First-principles data

1. rhombohedral Li₂V₃AlC₂₈S₈ (space group R3̄, No. 148): DFT-r2SCAN enthalpy of formation -0.4 eV/atom
2. Ta2O3 (space group R-3): r2SCAN+rVV10 enthalpy of formation -2.6 eV/atom
3. La2MgSnTe6 (space group P4/nmm): r2SCAN+rVV10 enthalpy of formation -1.2 eV/atom
4. monoclinic rhodium zirconium telluride (RhZrTe₄) (space group P2₁/m, No. 11): r2SCAN+rVV10 enthalpy of formation -0.7 eV/atom
5. orthorhombic strontium lanthanum scandium arsenide (Sr₃LaScAs₄) (space group Pnma, No. 62): DFT-r2SCAN enthalpy of formation -1.5 eV/atom
6. orthorhombic Ta-Zn compound TaZn (space group Imma, No. 74): DFT-r2SCAN enthalpy of formation -0.1 eV/atom
7. Cd4MnFe4Al6S20 (space group R-3m): DFT-r2SCAN enthalpy of formation -0.9 eV/atom
8. trigonal Si₂Bi₂Se (space group P3, No. 143): r2SCAN+rVV10 enthalpy of formation -0.1 eV/atom